Calculated properties

With r2SCAN, we obtain for YCdGa (space group P6_3mc, #186) a bulk elastic modulus of 72 GPa.
With PBE, we obtain for Hf3Si2 (space group P4/mbm, #127) a bulk elastic modulus of 143 GPa.
Calculations on Sc(HF2)F2 (space group C2/m, #12) with r2SCAN yield a bulk elastic modulus of 30 GPa.
With r2SCAN+rVV10, we obtain for LiMo2O4 (space group P-1) a bulk elastic modulus of 110 GPa.